DFT results

r²SCAN gives AlCoHgRh [No. 216] (remark: doubtful: the cells may be in different spin or electronic states, so their differences needn't come from the stated change) an incompressibility of 151 GPa.

GGA-PBEsol gives PtTa [No. 51] an incompressibility of 269 GPa.

SevenNet-l3i5 (machine-learned potential) gives Ta2WCo5Ni4 [Pmm2] an incompressibility of 240 GPa.

SevenNet-l3i5 (machine-learned potential) predicts that Cr$_{2}$Ti$_{3}$ [No. 139] has an incompressibility of 158 GPa.

PET-MAD-S 1.6+D3(BJ) (machine-learned potential) gives CdF2 [Pnma] an incompressibility of 98 GPa. Experimentally, CdF2 (fluorite, Fm-3m) has a bulk modulus of 100.56 GPa (295 K, isothermal, ultrasonic pulse).

GGA-PBEsol predicts that GeSbZr$_{6}$ [No. 200] has an incompressibility of 115 GPa.

r²SCAN predicts that Ag$_{3}$Co$_{2}$Sc$_{3}$ [No. 189] has an incompressibility of 103 GPa.

GGA-PBEsol gives Ag$_{6}$Cu$_{3}$In$_{2}$ [No. 12] an incompressibility of 116 GPa.

GGA-PBEsol predicts that Mo$_{2}$Si$_{2}$TiZr [No. 31] has an incompressibility of 194 GPa.

PET-OMat-S (machine-learned potential) predicts that Hf$_{2}$MnRh [No. 123] has an incompressibility of 173 GPa.

PET-OMAD-S (machine-learned potential) gives C$_{4}$HfSi$_{2}$W [No. 156] (P3m1-ordered, unlike-pair fraction 30%) an incompressibility of 196 GPa.

GGA-PBEsol predicts that Se$_{3}$SnTh [No. 11] has an incompressibility of 48 GPa.